Simulation summary

When Ti3Ir2Zn3 in P-62m is calculated with HSE06, the density of states within about 0.4 eV of the Fermi energy is 0.482 states/eV per atom.
When orthorhombic V3FeMn2Ge2N2 in Fmm2 is calculated with PBEsol (remark: doubtful), the mean separation ⟨d⟩ between vanadium and its 2 closest neighbors is 1.950 Å.